formula; space group; system; expt.; method; remark; result
La₂LiO₆Sb; No. 14; -; -; Boltzmann equation in the hybrid HSE06; -; "wave-like tunneling fraction of κ_L at 300 K from the Boltzmann transport equation with HSE06 17.74 %; κ_L,max/κ_L,min at 300 K (HSE06, BTE) 1.45; smallest principal value of the lattice thermal conductivity tensor at 300 K (HSE06) 1.78 W/mK; mode-averaged relative phonon linewidth ⟨Γ/ω⟩ (HSE06 + BTE, 300 K) 4.51 %; orientationally averaged κ_ph at T = 300 K from the BTE with HSE06 force constants 2.22 W/mK"
half-Heusler ScAuSn; F-43m; -; -; r2SCAN+rVV10; -; "theoretical density 8.97 g cm⁻³; ΔE vs. competing phases -158 meV per atom; cohesive energy (E_coh) 4.69 eV/atom"
MgP₂Zn₂; No. 137; -; -; HSE06; -; calculated bandgap energy 1.92 eV
ordered Ba₀.₅Ca₀.₅Ga₂O₄; No. 162; -; -; r²SCAN; -; calculated bandgap energy 3.41 eV
orthorhombic magnesium germanium nitride; No. 33; temperature: 300; -; Boltzmann equation in PET-MAD, on a structure that the potential relaxed and DFT didn't; -; "κ_C/(κ_P + κ_C) at 300 K (phonon BTE, ML potential) 0.40 %; Γ_4ph/Γ_total of heat-carrying modes (300 K, BTE, ML potential) 1.9 %; mean free path above which phonons carry half of the heat at 300 K (Boltzmann transport, machine-learned potential) 244.6 nm; BTE-calculated a-axis lattice thermal conductivity κ_L at T = 300 K using a machine learning potential (MLP) 61.88 W/mK; κ_L along b at 300 K (BTE, MLIP) 60.30 W/mK; MLIP-based BTE lattice thermal conductivity along c at 300 K 67.98 W/mK"
(121)-oriented BeHgN₄Si₂ surface; No. 82; -; -; r²SCAN; may be polar; surface energy per unit area 1.78 J/m^2
SrIn2P2; P63/mmc; -; -; perturbation theory (r2SCAN); -; electronic dielectric constant supplied to AMSET 10.0
BeSnP2; I-42d; temperature: 300; -; Boltzmann equation in r2SCAN+rVV10; -; "isotropic average of the lattice thermal conductivity tensor at 300 K (Boltzmann transport, r2SCAN meta-GGA) 35.26 W/mK; r2SCAN BTE phonon thermal conductivity κ_ph in the direction of poorest heat conduction at 300 K 32.55 W/mK; κ_L,max/κ_L,min at 300 K (r2SCAN, BTE) 1.13; average phonon broadening relative to mode frequency at 300 K from the BTE with the r2SCAN functional 0.29 %; coherence fraction κ_C/(κ_P + κ_C) at 300 K from r2SCAN BTE calculations 0.37 %"
GdSe₂Tl; No. 166; -; GdSe2Tl (monoclinic): density 7.13 g/cm³ (X-ray); r²SCAN; -; "theoretical density 7.26 g cm⁻³; ΔE vs. competing phases -49 meV per atom; cohesive energy (E_coh) 4.37 eV/atom"
InPd₂Se₃; No. 164; -; -; r²SCAN; -; phonon-limited resistivity at 300 K along the most conductive direction (r2SCAN) 55.60 uOhm cm
As₂Au₂P; No. 12; -; -; r²SCAN; -; formation energy from the elements -0.03 eV/atom
SrRh12B6; R-3m; (10-11) surface; -; r²SCAN; -; work function Φ 3.73 eV
BeGe₂N₄Zn; No. 7; temperature: 900, bands: hse06, carriers: electrons, doping: 19; -; strained cells' stresses (r2SCAN); -; longitudinal elastic constant supplied to AMSET 363 GPa
CrF₆K₂Na; No. 225; -; -; HSE06; -; "highest zone-centre vibrational wavenumber from HSE06, excluding the LO shift 558 cm^-1; maximum IR mode intensity calculated with HSE06 1255 km/mol per formula unit; HSE06 total integrated infrared absorption intensity per unit volume 13.83 km/mol per Å³; HSE06 intensity of the strongest IR band as a share of the total IR intensity 63 %; position of the strongest IR peak (HSE06) 527 cm^-1"
ISbZn₂; No. 122; -; -; strained cells' levels (r2SCAN, without spin-orbit coupling); -; electron deformation potential 5.1 eV
Cu₂GeSeTe₂; No. 36; -; -; HSE06+D3; -; net magnetic moment μ 0.00 μB/atom